{"compound": "tetragonal CuHfP2", "space_group": "No. 129", "method": "SevenNet-l3i5 (machine-learned potential)", "frequency of the lowest Γ-point optical mode (negative values denote imaginary frequencies) [1/cm]": 63.03}